First-principles data

Within optB88-vdW//r2SCAN+rVV10, the reaction O-H* + Hf(NMe2)4 → O-Hf(NMe2)3* + HNMe2 (Hf(NMe2)4 = tetrakis(dimethylamido)hafnium) at a full inhibitor layer of 1,2-ethanedithiol (bound by ethanedithiol + OH* → C2H5S2* + H2O; 3.3 per nm²) on amorphous HfO2 with 6.7 OH per 100 Å² of surface (1.19 nm² cell) (remark: not checked against measurements; a surface atom is drawn up, over an unknown barrier; one patch of a glass that a learned potential made) is found to have a reaction energy from the separated reactants to the adsorbed products of -1.23 eV and a reaction energy between isolated reactants and isolated products of -0.33 eV.